Simulation summary

orthorhombic Mg$_{2}$SnSe$_{4}$ (Cmc2$_{1}$) was studied in rSCAN, where its calculated bandgap energy equals 0.40 eV.

orthorhombic SiS2 (Ibam) was studied in rev-vdW-DF2 (remark: doubtful: it relaxed to a cell whose proportions differ from the given one's by over 8%), where its median photon energy of the optical transitions equals 6.946 eV.